r²SCAN+rVV10 gives a surface Zr atom (bonded to 6 O, and to N of the adsorbate; 0.8 Å below the adsorbate-free surface's top heavy atom) beside intact adsorbed SiMe3(NHSiMe3) on bare monoclinic ZrO2(-111) (coverage 0.75 per nm²) (remark: at best metastable, as a reacted form is lower) a length of the shortest zirconium–oxygen bond of 2.02 Å, a d_max(Zr–O) of 2.29 Å and a bond length between surface Zr and adsorbate N of 2.63 Å.